Relaxed structures from a DFT study of these cases:
- an N vacancy with added H near the interface of Si3N4 on the polar faces of GaN
- an N vacancy near the interface of Si3N4 on the polar faces of GaN

They can include metastable forms and reference structures, such as a clean host or a free molecule. Learned potentials proposed many of the starting structures, and made any amorphous part.

A periodic cell (Ga75H22N145Si50, charge +1, net moment 1 μB), relaxed in HSE06:
292
Lattice="11.4786 0 0 -0.4415 11.4701 0 -0.2932 -0.2245 23.9293" pbc="T T T"
H 7.251 10.404 0.004
N 10.173 1.241 0.441
N 0.046 6.63 0.538
N 9.193 4.405 0.685
N 6.997 1.979 0.832
N 3.846 2.715 0.845
N 0.773 3.572 0.835
N 6.137 4.991 0.771
N 10.555 9.641 0.783
N 4.313 11.086 0.789
N 1.698 0.436 0.872
N 3.076 5.782 0.928
N 8.332 7.347 0.909
N 5.282 8.086 0.904
N 2.187 8.86 0.856
N 7.434 10.437 0.994
Ga 8.749 2.503 1.246
Ga 10.157 7.842 1.335
Ga 9.253 10.986 1.303
Ga 0.413 1.688 1.355
Ga 5.692 3.185 1.412
Ga 10.959 4.877 1.41
Ga 4.775 6.273 1.424
Ga 1.787 7.032 1.369
Ga 0.853 10.186 1.392
Ga 6.531 0.285 1.452
Ga 3.388 0.904 1.458
Ga 2.589 4.079 1.468
Ga 7.857 5.559 1.452
Ga 7.043 8.636 1.481
Ga 3.936 9.34 1.51
N 0.365 1.746 3.337
N 8.801 2.508 3.273
N 10.97 4.833 3.336
N 10.132 7.849 3.3
N 9.246 10.952 3.285
N 6.535 0.202 3.408
N 3.488 0.942 3.418
N 5.653 3.278 3.382
N 2.576 4.002 3.415
N 7.877 5.552 3.378
N 4.833 6.356 3.437
N 1.698 7.09 3.361
N 7.084 8.641 3.395
N 0.832 10.122 3.369
N 3.942 9.347 3.457
Ga 1.687 0.454 3.982
Ga 10.102 1.248 3.987
Ga 7.015 2.007 3.951
Ga 3.903 2.733 4.031
Ga 0.803 3.511 3.995
Ga 9.214 4.268 3.979
Ga 6.109 5.041 4.028
Ga 3.024 5.809 3.973
Ga -0.046 6.596 4.014
Ga 8.386 7.331 3.983
Ga 5.345 8.121 3.999
Ga 2.125 8.854 4.023
Ga 10.541 9.65 3.965
Ga 7.486 10.457 3.974
Ga 4.354 11.155 4.065
N 6.988 1.988 5.93
N 9.19 4.274 5.933
N 2.965 5.766 5.945
N 8.364 7.328 5.929
N 10.508 9.645 5.929
N 7.467 10.45 5.93
N 1.679 0.451 5.963
N 10.085 1.229 5.953
N 3.893 2.728 5.986
N 0.782 3.499 5.952
N 6.082 5.066 5.977
N -0.08 6.569 5.961
N 2.071 8.862 5.973
N 4.338 11.107 6.014
H 4.61 7.902 6.34
Ga 7.088 8.656 6.494
Ga 6.553 0.205 6.604
Ga 3.43 0.958 6.633
Ga 0.365 1.726 6.628
Ga 8.749 2.49 6.587
Ga 5.661 3.233 6.603
Ga 2.536 3.982 6.609
Ga 10.957 4.778 6.594
Ga 7.872 5.555 6.57
Ga 1.681 7.065 6.608
Ga 10.113 7.874 6.603
Ga 0.765 10.159 6.627
Ga 9.223 10.927 6.612
Ga 4.671 6.164 6.68
Ga 3.739 9.414 6.693
N 6.952 8.612 8.44
N 8.742 2.49 8.537
N 5.651 3.229 8.548
N 10.975 4.781 8.543
N 7.861 5.557 8.5
N 1.697 7.078 8.544
N 10.087 7.899 8.547
N 6.529 0.187 8.558
N 3.431 0.956 8.582
N 0.372 1.717 8.598
N 2.558 4.005 8.564
N 4.762 6.264 8.58
N 3.863 9.354 8.585
N 0.795 10.139 8.594
N 9.194 10.899 8.567
Ga 9.191 4.292 9.134
Ga -0.08 6.589 9.148
Ga 8.309 7.348 9.107
Ga 5.212 8.069 9.143
Ga 10.068 1.22 9.201
Ga 6.981 1.971 9.197
Ga 3.881 2.741 9.23
Ga 6.124 4.997 9.182
Ga 2.972 5.781 9.233
Ga 7.42 10.386 9.177
Ga 4.307 11.147 9.203
Ga 1.687 0.433 9.293
Ga 0.812 3.501 9.253
Ga 2.093 8.845 9.253
Ga 10.523 9.673 9.296
N 8.321 7.373 11.02
N 10.045 1.234 11.136
N 9.184 4.333 11.053
N 6.129 4.971 11.12
N -0.077 6.626 11.062
N 5.232 8.035 11.071
N 7.41 10.38 11.144
N 4.266 11.082 11.126
N 6.979 1.952 11.157
N 3.882 2.746 11.178
N 0.814 3.519 11.242
N 2.987 5.793 11.163
N 2.128 8.822 11.193
N 1.7 0.414 11.264
N 10.535 9.733 11.319
Ga 6.464 0.149 11.726
Ga 8.76 2.557 11.704
Ga 10.946 4.857 11.663
Ga 7.86 5.617 11.722
Ga 4.784 6.239 11.719
Ga 10.071 7.887 11.734
Ga 6.982 8.576 11.711
Ga 5.652 3.202 11.791
Ga 1.654 7.041 11.835
Ga 3.917 9.269 11.761
Ga 3.469 0.951 11.877
Ga 0.335 1.7 11.854
Ga 2.59 4.038 11.941
Ga 9.108 10.992 11.87
Ga 0.911 10.096 12.025
H 0.198 1.505 13.396
H 3.702 1.095 13.453
N 6.105 0.009 13.559
N 8.938 2.943 13.552
N 10.789 5.188 13.591
N 8.078 5.764 13.631
N 5.009 6.084 13.608
N 9.982 7.804 13.628
N 6.972 8.264 13.594
N 1.386 7.122 13.748
N 4.049 8.665 13.743
N 2.945 4.267 13.809
N 9.022 -0.012 13.934
N 5.572 3.117 13.879
H -0.024 4.526 14.017
N 1.557 9.805 13.962
H 6.542 3.373 14.094
Si 9.147 4.563 14.084
H 4.256 9.596 14.131
Si 8.39 7.404 14.156
Si 5.486 7.593 14.202
Si -0.233 6.826 14.271
Si 4.547 4.633 14.371
H 0.454 2.649 14.472
Si 2.372 8.328 14.49
H 9.321 10.965 14.485
Si 5.616 1.331 14.603
Si 6.96 11.172 14.629
Si 8.842 1.71 14.718
N 0.553 3.395 15.162
N 7.266 1.365 15.295
Si 2.174 3.903 15.283
Si 0.896 10.593 15.26
N 1.526 0.799 15.514
N 9.202 4.316 15.748
N 10.674 10.644 15.678
N 4.662 0.463 15.91
N 10.105 1.831 15.908
N 3.368 2.736 15.856
N 5.688 7.64 15.909
N 8.461 7.846 15.859
N 6.587 10.166 15.931
N -0.398 6.777 16.016
N 4.701 4.824 16.098
Si 10.613 3.455 16.177
N 2.802 8.036 16.174
Si -0.095 0.799 16.285
Si 3.024 1.174 16.287
H 9.038 5.1 16.364
N 1.948 5.248 16.411
Si 7.033 8.579 16.443
Si 9.8 7.575 16.901
Si 4.373 7.922 16.906
N 1.286 10.02 16.896
Si 5.273 10.859 16.925
Si 4.533 3.333 16.993
H 6.416 2.045 17.078
Si 3.442 5.386 17.213
Si 0.49 5.745 17.158
Si -0.366 10.191 17.299
N 4.244 9.572 17.525
N 11.066 4.209 17.617
Si 2.51 9.16 17.602
N 5.687 2.347 17.728
N 2.595 1.348 17.934
H 6.809 6.044 17.852
N 10.299 8.907 17.936
N -0.142 0.308 18.005
N 9.4 6.425 18.094
N 4.062 6.693 18.106
N 6.844 0.112 18.179
N 3.501 3.997 18.213
N 7.082 8.761 18.156
H 2.048 0.608 18.344
N 0.604 6.744 18.587
H 8.742 2.139 18.686
Si 7.931 5.986 18.804
Si 2.679 2.721 18.947
Si 7.37 10.354 18.88
N 9.654 2.204 19.125
Si 10.066 3.885 19.057
Si 5.905 1.27 19.159
N 8.36 4.422 19.349
N 2.114 8.842 19.336
Si 10.368 0.679 19.42
Si 10.57 6.508 19.376
N 8.98 10.667 19.499
Si 10.111 9.293 19.637
Si 6.504 8.117 19.72
Si 4.278 6.272 19.827
Si 1.606 7.261 19.935
N 4.985 -0.075 19.964
N 1.307 3.025 19.973
N 3.82 2.285 20.132
N 10.937 4.974 20.081
N 5.43 4.899 20.189
N 2.566 5.856 20.271
N 7.501 6.855 20.254
N 9.902 7.769 20.319
N 4.898 7.919 20.274
N 6.643 9.746 20.32
N 6.402 2.474 20.373
Si 7.113 4.041 20.443
N 2.146 0.313 20.513
Si 1.134 4.654 20.611
N -0.023 9.886 20.586
Si 1.722 10.057 20.578
Si 3.779 0.723 20.809
Si 4.901 3.358 20.764
Si 4.788 9.732 20.805
N 10.997 0.932 21.139
Si 1.139 1.596 21.055
H -0.38 10.698 21.101
N 0.702 7.361 21.549
Si 8.697 7.37 21.467
H 0.154 8.219 21.498
N 3.146 9.88 21.676
Si 7.272 10.083 21.913
N 8.378 0.274 22.15
N 7.368 4.3 22.182
N 0.785 4.827 22.323
N 8.209 8.736 22.328
H 7.567 0.83 22.436
N 4.524 3.627 22.425
N 9.553 6.024 22.365
N 5.539 10.139 22.408
N 4.079 0.929 22.487
Si 9.815 1.257 22.496
N 1.681 2.296 22.544
N 10.129 3.032 22.525
H 5.489 6.118 22.572
Si -0.159 6.231 22.635
Si 8.978 4.394 22.835
Si 5.79 4.72 22.94
Si 3.432 2.399 23.048
Si 0.387 3.351 23.039
Si 4.06 10.818 22.958
H 10.197 9.402 23.693
H 8.007 7.25 23.825
H 4.996 7.908 23.814
H 1.96 8.642 23.765

A periodic cell (Ga75H22N145Si50), relaxed in HSE06:
292
Lattice="11.4786 0 0 -0.4415 11.4701 0 -0.2932 -0.2245 23.9293" pbc="T T T"
N 10.184 1.244 0.438
N 0.06 6.633 0.535
N 9.202 4.409 0.685
N 7.003 1.983 0.829
N 3.855 2.715 0.849
N 0.784 3.576 0.836
N 6.143 4.996 0.779
N 10.57 9.644 0.78
N 4.323 11.081 0.795
N 1.71 0.438 0.867
N 3.099 5.788 0.931
N 8.346 7.346 0.897
N 5.295 8.088 0.896
N 2.211 8.863 0.871
N 7.447 10.447 0.982
Ga 8.754 2.507 1.254
Ga 10.166 7.846 1.337
Ga 9.264 10.986 1.306
Ga 0.426 1.689 1.359
Ga 5.702 3.191 1.425
Ga 10.969 4.881 1.415
Ga 1.805 7.035 1.379
Ga 0.871 10.186 1.399
Ga 6.541 0.287 1.46
Ga 3.4 0.9 1.469
Ga 2.604 4.088 1.476
Ga 7.864 5.566 1.46
Ga 4.79 6.296 1.474
Ga 7.052 8.639 1.476
Ga 3.967 9.329 1.553
N 0.375 1.75 3.337
N 8.808 2.511 3.274
N 10.977 4.835 3.338
N 10.152 7.849 3.294
N 9.263 10.96 3.279
N 6.542 0.207 3.409
N 3.498 0.942 3.424
N 5.661 3.284 3.389
N 2.586 4.006 3.418
N 7.885 5.554 3.379
N 1.711 7.091 3.365
N 7.119 8.652 3.358
N 0.845 10.125 3.369
N 4.852 6.389 3.462
N 3.973 9.336 3.482
Ga 1.695 0.454 3.988
Ga 10.11 1.249 3.99
Ga 7.019 2.007 3.959
Ga 3.911 2.735 4.037
Ga 0.813 3.516 3.998
Ga 9.217 4.274 3.982
Ga 6.107 5.059 4.038
Ga 3.05 5.819 3.983
Ga -0.033 6.601 4.019
Ga 8.395 7.344 3.98
Ga 2.152 8.859 4.027
Ga 10.551 9.651 3.963
Ga 7.499 10.451 3.971
Ga 4.363 11.141 4.075
Ga 5.428 8.15 4.211
N 6.986 1.988 5.934
N 9.187 4.272 5.935
N 2.949 5.74 5.948
N 8.367 7.333 5.922
N 10.505 9.648 5.923
N 7.469 10.448 5.923
N 1.678 0.454 5.967
N 10.083 1.226 5.955
N 3.892 2.723 5.992
N 0.775 3.492 5.954
N 6.073 5.067 5.99
N -0.08 6.572 5.965
N 2.052 8.872 5.973
N 4.331 11.103 6.026
Ga 6.912 8.606 6.352
Ga 6.557 0.19 6.592
Ga 3.433 0.951 6.635
Ga 0.358 1.722 6.626
Ga 8.748 2.488 6.583
Ga 5.66 3.236 6.605
Ga 2.529 3.972 6.607
Ga 10.955 4.783 6.589
Ga 7.868 5.572 6.559
Ga 1.687 7.067 6.602
H 4.289 7.799 6.612
Ga 10.09 7.878 6.591
Ga 0.757 10.159 6.621
Ga 9.2 10.91 6.6
Ga 4.652 6.166 6.698
Ga 3.737 9.395 6.704
N 6.922 8.602 8.394
N 8.739 2.489 8.537
N 10.972 4.78 8.543
N 7.857 5.554 8.496
N 1.695 7.077 8.546
N 10.079 7.898 8.543
N 6.524 0.186 8.555
N 3.423 0.958 8.588
N 0.364 1.713 8.6
N 5.648 3.221 8.554
N 2.55 4 8.568
N 4.759 6.238 8.611
N 3.851 9.37 8.61
N 0.786 10.14 8.595
N 9.184 10.894 8.563
Ga 9.185 4.294 9.125
Ga -0.087 6.593 9.137
Ga 8.283 7.362 9.072
Ga 5.203 8.064 9.128
Ga 7.403 10.357 9.138
Ga 10.059 1.212 9.191
Ga 6.979 1.962 9.189
Ga 3.876 2.741 9.228
Ga 0.805 3.498 9.248
Ga 6.125 4.989 9.183
Ga 2.967 5.777 9.233
Ga 2.087 8.847 9.249
Ga 4.303 11.151 9.202
Ga 1.682 0.432 9.29
Ga 10.513 9.669 9.281
N 8.313 7.373 11.002
N 10.041 1.232 11.132
N 9.181 4.331 11.05
N 6.128 4.966 11.126
N -0.083 6.625 11.058
N 5.224 8.032 11.069
N 7.403 10.373 11.128
N 4.261 11.086 11.131
N 6.976 1.948 11.157
N 3.878 2.746 11.182
N 0.809 3.516 11.243
N 2.979 5.79 11.168
N 2.119 8.822 11.195
N 1.696 0.415 11.269
N 10.53 9.731 11.313
Ga 6.464 0.142 11.717
Ga 8.756 2.556 11.697
Ga 10.942 4.857 11.653
Ga 7.859 5.619 11.71
Ga 4.78 6.237 11.709
Ga 10.06 7.885 11.719
Ga 6.976 8.573 11.698
Ga 3.911 9.268 11.747
Ga 5.651 3.199 11.786
Ga 1.648 7.041 11.829
Ga 9.1 10.986 11.844
Ga 3.468 0.952 11.876
Ga 0.328 1.699 11.85
Ga 2.585 4.037 11.937
Ga 0.903 10.095 12.017
H 0.187 1.51 13.394
H 3.719 1.103 13.457
N 8.935 2.943 13.548
N 6.103 0.005 13.555
N 10.786 5.189 13.586
N 8.076 5.766 13.625
N 5.005 6.083 13.606
N 9.978 7.804 13.619
N 6.969 8.265 13.589
N 1.382 7.122 13.747
N 4.045 8.663 13.741
N 2.942 4.265 13.809
N 9.016 -0.011 13.932
N 5.568 3.116 13.879
H -0.026 4.528 14.009
N 1.554 9.805 13.964
H 6.538 3.37 14.093
Si 9.145 4.564 14.077
Si 8.387 7.405 14.148
H 4.253 9.596 14.124
Si 5.483 7.593 14.194
Si -0.237 6.827 14.263
Si 4.544 4.633 14.366
H 0.45 2.652 14.466
Si 2.37 8.328 14.486
H 9.317 10.965 14.474
Si 5.608 1.328 14.592
Si 6.956 11.172 14.624
Si 8.837 1.708 14.711
N 0.55 3.394 15.16
N 7.26 1.366 15.29
Si 2.172 3.902 15.281
Si 0.895 10.593 15.259
N 1.525 0.799 15.514
N 9.199 4.318 15.743
N 10.673 10.645 15.679
N 4.66 0.461 15.909
N 10.101 1.831 15.905
N 3.365 2.735 15.857
N 5.687 7.641 15.904
N 8.46 7.847 15.855
N 6.586 10.167 15.929
N -0.4 6.778 16.012
N 4.699 4.823 16.095
Si 10.609 3.455 16.172
N 2.8 8.036 16.174
Si -0.098 0.801 16.283
Si 3.023 1.172 16.287
H 9.038 5.104 16.356
N 1.947 5.246 16.41
Si 7.031 8.58 16.439
Si 9.799 7.576 16.897
Si 4.373 7.922 16.902
N 1.287 10.022 16.898
Si 5.272 10.861 16.922
Si 4.532 3.333 16.99
H 6.413 2.043 17.072
Si 3.442 5.386 17.211
Si 0.488 5.746 17.153
Si -0.365 10.195 17.299
N 4.244 9.572 17.522
N 11.063 4.21 17.612
Si 2.51 9.159 17.6
N 5.687 2.347 17.724
N 2.598 1.347 17.934
H 6.812 6.044 17.851
N 10.299 8.909 17.933
N -0.142 0.312 18.003
N 9.401 6.426 18.091
N 4.063 6.693 18.103
N 6.844 0.114 18.177
N 3.502 3.996 18.211
N 7.083 8.763 18.152
H 2.053 0.606 18.348
N 0.606 6.746 18.582
H 8.738 2.141 18.697
Si 7.934 5.987 18.804
Si 2.685 2.719 18.949
Si 7.37 10.356 18.877
N 9.656 2.205 19.124
Si 10.067 3.886 19.055
Si 5.903 1.274 19.159
N 8.363 4.424 19.349
N 2.115 8.842 19.334
Si 10.371 0.681 19.422
Si 10.574 6.508 19.372
N 8.982 10.669 19.495
Si 10.112 9.294 19.635
Si 6.507 8.12 19.719
Si 4.281 6.272 19.825
Si 1.608 7.261 19.933
N 4.986 -0.073 19.961
N 1.313 3.025 19.973
N 3.829 2.283 20.13
N 10.942 4.974 20.074
N 5.432 4.899 20.183
N 2.568 5.857 20.266
N 7.506 6.857 20.252
N 9.906 7.769 20.313
N 4.901 7.92 20.27
N 6.646 9.748 20.316
N 6.407 2.477 20.37
Si 7.117 4.045 20.448
N 2.15 0.314 20.513
Si 1.137 4.654 20.611
N -0.02 9.888 20.581
Si 1.727 10.057 20.578
Si 3.783 0.721 20.814
Si 4.905 3.359 20.768
Si 4.791 9.736 20.805
N 11.001 0.933 21.139
Si 1.142 1.597 21.059
H -0.377 10.7 21.097
N 0.706 7.361 21.543
Si 8.705 7.371 21.465
H 0.158 8.218 21.494
N 3.15 9.882 21.673
Si 7.276 10.086 21.911
N 8.383 0.278 22.146
N 7.372 4.305 22.185
N 0.791 4.828 22.32
N 8.219 8.743 22.313
N 4.529 3.626 22.426
N 9.561 6.025 22.359
N 5.542 10.143 22.401
H 7.575 0.829 22.45
N 4.084 0.927 22.49
Si 9.82 1.259 22.504
N 1.688 2.298 22.543
N 10.136 3.035 22.522
H 5.491 6.114 22.568
Si -0.15 6.233 22.641
Si 8.983 4.396 22.84
Si 0.394 3.353 23.043
Si 5.791 4.723 22.956
Si 4.065 10.816 22.97
Si 3.44 2.397 23.057
H 10.217 9.407 23.691
H 8.023 7.231 23.814
H 4.987 7.899 23.807
H 1.996 8.648 23.782
H 6.972 10.21 23.922

A periodic cell (Ga75H22N145Si50, charge -1, net moment 1 μB), relaxed in HSE06:
292
Lattice="11.4786 0 0 -0.4415 11.4701 0 -0.2932 -0.2245 23.9293" pbc="T T T"
H 7.251 10.19 0.045
N 10.147 1.231 0.443
N 0.015 6.632 0.537
N 9.172 4.413 0.686
N 1.672 0.436 0.834
N 6.986 1.966 0.802
N 3.83 2.721 0.828
N 0.755 3.571 0.831
N 6.118 4.989 0.772
N 2.135 8.857 0.798
N 10.516 9.636 0.783
N 4.293 11.103 0.751
N 3.059 5.787 0.891
N 5.249 8.083 0.907
N 8.272 7.375 0.958
N 7.399 10.373 1.026
Ga 8.726 2.503 1.26
Ga 9.209 10.964 1.33
Ga 6.526 0.264 1.437
Ga 3.36 0.906 1.444
Ga 0.393 1.682 1.36
Ga 5.684 3.174 1.413
Ga 10.942 4.878 1.42
Ga 1.771 7.034 1.37
Ga 10.111 7.845 1.363
Ga 0.822 10.187 1.379
Ga 2.58 4.093 1.472
Ga 7.833 5.569 1.471
Ga 4.744 6.285 1.473
Ga 3.887 9.347 1.452
Ga 6.946 8.603 1.658
N 0.341 1.747 3.33
N 8.789 2.51 3.27
N 10.956 4.835 3.337
N 1.677 7.092 3.346
N 10.087 7.848 3.318
N 3.835 9.426 3.334
N 0.78 10.136 3.346
N 9.198 10.939 3.302
N 6.527 0.198 3.387
N 3.454 0.973 3.386
N 5.644 3.267 3.365
N 2.56 4.011 3.408
N 7.865 5.553 3.388
N 4.809 6.365 3.443
N 6.932 8.603 3.557
Ga 1.671 0.455 3.977
Ga 10.081 1.236 3.993
Ga 7.003 1.994 3.958
Ga 3.891 2.744 4.03
Ga 0.796 3.513 3.998
Ga 9.2 4.272 3.992
Ga 6.086 5.042 4.035
Ga 3.023 5.819 4
Ga -0.061 6.605 4.021
Ga 8.327 7.34 4.047
Ga 2.094 8.877 4.002
Ga 10.512 9.65 3.983
Ga 7.434 10.421 4.034
Ga 4.324 11.177 4.029
Ga 5.077 8.189 4.28
N 7.025 1.952 5.927
N 9.221 4.267 5.942
N 2.108 8.875 5.946
N 10.54 9.647 5.942
N 1.686 0.456 5.95
N 10.107 1.228 5.955
N 3.898 2.73 5.979
N 0.804 3.497 5.953
N 6.141 4.94 5.963
N 3.012 5.758 5.959
N -0.036 6.567 5.964
N 8.415 7.326 5.973
N 7.504 10.431 5.974
N 4.341 11.192 5.969
Ga 4.017 9.273 6.388
Ga 6.564 0.173 6.585
Ga 3.448 0.947 6.608
Ga 0.386 1.725 6.618
Ga 8.767 2.483 6.583
Ga 5.684 3.186 6.588
Ga 2.568 3.994 6.605
Ga 10.986 4.783 6.59
Ga 7.88 5.552 6.569
Ga 4.793 6.201 6.624
Ga 1.747 7.083 6.58
H 5.932 7.41 6.601
Ga 10.148 7.868 6.602
Ga 7.073 8.634 6.62
Ga 0.829 10.145 6.608
Ga 9.247 10.919 6.618
N 3.954 9.294 8.426
N 8.773 2.48 8.543
N 5.682 3.201 8.547
N 11.006 4.775 8.548
N 7.892 5.549 8.513
N 1.738 7.06 8.529
N 6.574 0.171 8.555
N 3.466 0.933 8.569
N 0.406 1.71 8.597
N 2.585 3.984 8.567
N 4.786 6.222 8.595
N 10.141 7.888 8.558
N 7.06 8.629 8.584
N 0.847 10.129 8.584
N 9.248 10.9 8.583
Ga 9.218 4.285 9.126
Ga -0.028 6.585 9.136
Ga 8.369 7.333 9.131
Ga 5.274 8.039 9.099
Ga 4.345 11.08 9.11
Ga 10.106 1.217 9.195
Ga 7.007 1.95 9.183
Ga 3.912 2.718 9.209
Ga 0.843 3.494 9.24
Ga 6.145 4.979 9.164
Ga 3.018 5.766 9.208
Ga 2.191 8.835 9.156
Ga 7.477 10.393 9.203
Ga 1.728 0.421 9.268
Ga 10.578 9.661 9.278
N 10.081 1.229 11.14
N 9.215 4.32 11.057
N 6.162 4.955 11.12
N -0.044 6.616 11.061
N 8.368 7.351 11.051
N 5.266 8.019 11.058
N 2.17 8.814 11.144
N 4.3 11.055 11.073
N 7.008 1.939 11.158
N 3.91 2.735 11.17
N 0.84 3.51 11.241
N 3.012 5.779 11.157
N 7.452 10.382 11.176
N 1.735 0.41 11.254
N 10.576 9.724 11.319
Ga 6.486 0.133 11.704
Ga 8.787 2.546 11.697
Ga 10.975 4.851 11.651
Ga 7.888 5.6 11.718
Ga 4.813 6.228 11.69
Ga 10.109 7.88 11.732
Ga 7.014 8.565 11.688
Ga 3.952 9.251 11.717
Ga 3.515 0.931 11.83
Ga 0.372 1.694 11.844
Ga 5.68 3.193 11.77
Ga 1.691 7.041 11.805
Ga 2.616 4.03 11.919
Ga 9.15 10.984 11.86
Ga 0.954 10.085 11.979
H 3.782 1.087 13.424
H 0.232 1.506 13.39
N 6.11 -0.006 13.543
N 8.956 2.937 13.552
N 10.806 5.186 13.59
N 8.094 5.757 13.638
N 5.023 6.077 13.596
N 10.001 7.802 13.632
N 6.988 8.258 13.588
N 1.403 7.125 13.735
N 4.064 8.656 13.73
N 2.95 4.263 13.801
N 9.031 -0.01 13.946
N 5.576 3.113 13.873
H -0.006 4.524 14.01
N 1.577 9.806 13.953
H 6.545 3.366 14.094
Si 9.165 4.557 14.079
Si 8.404 7.399 14.145
H 4.275 9.594 14.1
Si 5.5 7.587 14.183
Si -0.214 6.825 14.262
Si 4.553 4.63 14.353
H 0.457 2.645 14.464
Si 2.39 8.329 14.471
H 9.325 10.964 14.495
Si 5.602 1.32 14.57
Si 6.962 11.171 14.615
Si 8.843 1.703 14.713
N 0.559 3.383 15.163
Si 0.905 10.585 15.247
N 7.258 1.363 15.278
Si 2.179 3.901 15.271
N 1.53 0.792 15.507
N 9.212 4.311 15.746
N 10.682 10.637 15.675
N 3.368 2.733 15.848
N 4.66 0.457 15.9
N 10.106 1.825 15.911
N 5.696 7.637 15.898
N 8.469 7.847 15.854
N 6.59 10.166 15.923
N -0.39 6.777 16.013
N 4.699 4.824 16.085
Si 10.619 3.448 16.175
N 2.81 8.033 16.164
Si -0.091 0.795 16.278
Si 3.026 1.171 16.279
H 9.054 5.102 16.354
N 1.946 5.247 16.401
Si 7.037 8.579 16.431
Si 9.806 7.574 16.895
Si 4.38 7.922 16.892
N 1.293 10.017 16.89
Si 5.275 10.86 16.912
Si 4.53 3.336 16.98
H 6.406 2.04 17.053
Si 3.443 5.391 17.198
Si 0.49 5.744 17.155
Si -0.357 10.19 17.295
N 4.249 9.57 17.517
N 11.068 4.208 17.614
Si 2.516 9.153 17.592
N 5.686 2.349 17.711
H 6.812 6.046 17.841
N 2.588 1.355 17.922
N 10.304 8.908 17.933
N -0.139 0.306 18
N 9.4 6.428 18.091
N 4.062 6.695 18.095
N 7.083 8.765 18.147
N 6.844 0.118 18.168
N 3.497 4.002 18.198
H 2.045 0.615 18.337
N 0.6 6.743 18.586
H 8.737 2.141 18.681
Si 7.929 5.99 18.799
Si 2.672 2.729 18.935
Si 7.366 10.359 18.871
Si 5.899 1.279 19.146
N 9.653 2.206 19.112
Si 10.061 3.889 19.05
N 8.355 4.426 19.344
N 2.107 8.843 19.325
Si 10.367 0.682 19.417
Si 10.565 6.513 19.378
N 8.976 10.672 19.489
Si 10.105 9.295 19.631
Si 6.5 8.125 19.713
Si 4.275 6.276 19.818
N 4.974 -0.065 19.939
Si 1.6 7.264 19.935
N 1.301 3.032 19.963
N 3.82 2.293 20.108
N 10.929 4.977 20.075
N 5.424 4.904 20.169
N 7.494 6.859 20.245
N 2.563 5.862 20.267
N 9.888 7.775 20.316
N 4.893 7.926 20.261
N 6.638 9.755 20.309
N 6.396 2.482 20.358
Si 7.107 4.049 20.442
N 2.135 0.323 20.493
Si 1.123 4.658 20.614
N -0.027 9.89 20.576
Si 1.718 10.066 20.564
Si 3.769 0.733 20.788
Si 4.894 3.366 20.755
Si 4.78 9.744 20.791
N 10.987 0.935 21.135
Si 1.127 1.603 21.05
H -0.385 10.7 21.095
N 0.688 7.359 21.543
Si 8.684 7.372 21.472
H 0.145 8.22 21.492
N 3.138 9.896 21.65
Si 7.253 10.098 21.913
N 8.364 0.281 22.149
N 7.353 4.306 22.177
N 0.766 4.831 22.32
N 8.187 8.744 22.316
N 4.511 3.637 22.408
N 9.536 6.026 22.357
N 5.524 10.155 22.384
H 7.568 0.815 22.513
N 4.069 0.947 22.458
Si 9.8 1.257 22.513
N 1.67 2.307 22.53
N 10.113 3.033 22.523
H 5.48 6.118 22.561
Si -0.178 6.234 22.648
Si 8.958 4.397 22.845
Si 4.049 10.839 22.944
Si 3.421 2.41 23.041
Si 0.372 3.353 23.043
Si 5.773 4.725 22.954
H 1.876 8.617 23.708
H 10.141 9.392 23.695
H 5.038 7.887 23.821
H 7.904 7.334 23.884
